Computed values

According to DFT (r2SCAN), Nb2CuAl [Pmmm] has an electronic density of states near the Fermi level (within about 0.2 eV) of 0.561 states/eV per atom and a mean carrier speed at the Fermi energy of 4.243 10⁵ m/s. According to GFN1-xTB (tight binding), Sn2GeSi [#115] (+0.5% uniaxial deformation along [110]) has a V/N of 28.0 Å^3/atom. According to r2SCAN+D3(BJ), Bi2Te3-type In2Te3 has an electronic density of states near the Fermi level (within about 0.2 eV) of 0.222 states/eV per atom. At the Stillinger-Weber (force field) level, Cd3SeTe2 [I-4m2] shows a GH of 22.72 GPa, a Young's modulus E in the Hill approximation of 58.51 GPa, an elastic modulus C11 of 77.94 GPa, an elastic modulus C12 of 25.41 GPa, an elastic modulus C13 of 34.09 GPa and an elastic modulus C33 of 70.10 GPa.